r²SCAN+rVV10 predicts that a 4-layer stack of BN in Ab Bc Ca Ab stacking (sites lettered from the bottom, anions in capitals, doped by two symmetric gates, carriers at 300 K, atoms held fixed) (remark: not checked against measurements) has a layer-resolved hole fraction (layer 3 from the bottom, n_h = 1×10¹³ cm⁻²) of 0.05, a layer-resolved hole fraction (layer 4 from the bottom, n_h = 1×10¹³ cm⁻²) of 0.02, a layer-resolved hole fraction (layer 1 from the bottom, n_h = 0.3×10¹³ cm⁻²) of 0.88, a layer-resolved hole fraction (layer 2 from the bottom, n_h = 0.3×10¹³ cm⁻²) of 0.11, a layer-resolved hole fraction (layer 3 from the bottom, n_h = 0.3×10¹³ cm⁻²) of 0.01 and a layer-resolved hole fraction (layer 4 from the bottom, n_h = 0.3×10¹³ cm⁻²) of 0.00.